Compound, Symmetry, System, Method, Remark, Result
MgPt3, "Cmmm, orthorhombic", "Ag_Pt (next to 4 Mg and 8 Pt), with 4.17% silver", r²SCAN+SOC, -, density of states within about 0.4 eV of the Fermi level 0.606 states/eV per atom
CoPt9Ni2, P4/mmm, "Pd substituting for Ni, 1 in 8", GGA-PBEsol, -, density of states within about 0.4 eV of the Fermi level 1.384 states/eV per atom; spin polarisation near the Fermi level -29.90 %; net spin moment of the cell 18.95 μB; largest spin moment on one atom 2.020 μB
Rh7Co, Fm-3m, "Fe substituting for Co, 1 in 4", r²SCAN+rVV10, not the ground state, density of states within about 0.4 eV of the Fermi level 1.087 states/eV per atom; spin polarisation near the Fermi level -3.48 %; net spin moment of the cell 17.09 μB; largest spin moment on one atom 3.511 μB
HfZr2Fe9, "R-3m, rhombohedral", -, GGA-PBEsol, -, density of states within about 0.4 eV of the Fermi level 1.111 states/eV per atom; spin polarisation near the Fermi level -13.00 %; largest spin moment on one atom 1.738 μB
HfTiZr4N2, C2/m, -, optB88-vdW, -, density of states within about 0.4 eV of the Fermi level 0.702 states/eV per atom
ordered In0.5Al0.5S, "C2/m, monoclinic", "I_S (2-fold site), sublattice concentration 1/16", HISS, -, density of states within about 0.4 eV of the Fermi level 0.048 states/eV per atom
Zr3TiN4, I4/mmm, "Hf substituting for Zr (site 1 of 2), 16.7% Hf", optB86b-vdW, -, density of states within about 0.4 eV of the Fermi level 0.390 states/eV per atom
GaGeSb, "R-3m, rhombohedral", "neutral H_i, 24-atom simulation cell", r²SCAN, -, density of states within about 0.4 eV of the Fermi level 0.169 states/eV per atom
HfTaSnSe6, "Cm, monoclinic", -, HSE06+D3(BJ), -, density of states within about 0.4 eV of the Fermi level 0.203 states/eV per atom
TiHf2NbO8, Pmm2, "Er substituting for Hf (site 2 of 2), 1 in 4", HSE, -, density of states within about 0.4 eV of the Fermi level 0.082 states/eV per atom; spin polarisation near the Fermi level -48.70 %; net spin moment of the cell 2.5 μB; largest spin moment on one atom 2.959 μB
ordered TiTa0.5Nb0.5C2, "Pmmm, orthorhombic", "neutral V_Nb, 32-atom simulation cell", r²SCAN, -, density of states within about 0.4 eV of the Fermi level 0.255 states/eV per atom
TaNbRu6, I4/mmm, "neutral Nb vacancy, 32-atom cell", MS0, -, density of states within about 0.4 eV of the Fermi level 1.118 states/eV per atom
MnFe6CoB4, "Cmm2, orthorhombic", "neutral V_Fe (next to 4 B, 10 Fe and 1 Mn), 36-atom simulation cell", WC, -, density of states within about 0.4 eV of the Fermi level 0.779 states/eV per atom; spin polarisation near the Fermi level -15.47 %; net spin moment of the cell 42.66 μB; largest spin moment on one atom 2.466 μB
Ag4Cu3Al, "P3m1, trigonal", "Zn_Al, sublattice concentration 1/4", r²SCAN, -, density of states within about 0.4 eV of the Fermi level 0.270 states/eV per atom
ReFe2Al3, "P2/m, monoclinic", -, GGA-PBEsol, -, density of states within about 0.4 eV of the Fermi level 1.144 states/eV per atom; spin polarisation near the Fermi level -29.25 %; largest spin moment on one atom 0.502 μB
Mg3AuN, "Pm-3m, cubic", "Cl_N, sublattice concentration 1/8", LDA, doubtful, density of states within about 0.4 eV of the Fermi level 0.311 states/eV per atom